Computed values

* vapor-phase Mo(OH)4 splitting into neutral Mo(OH)3 and OH fragments: ωB97M-V//ωB97X-D3(BJ) (remark: not checked against measurements) bond dissociation energy at 0 K 3.58 eV
* gas-phase protolysis Rh(Me-amd)(CO)2 + CH3OH → Rh(CH3O)(CO)2 + HMe-amd, HMe-amd: N,N'-dimethylacetamidine, Me-amd: N,N'-dimethylacetamidinate: ωB97M-V//ωB97X-D3(BJ) Eckart tunneling factor at the highest transition state (100 °C) 1, Eckart tunneling factor at the highest transition state (200 °C) 1, Eckart tunneling factor at the highest transition state (300 °C) 1, Eckart tunneling factor at the highest transition state (400 °C) 1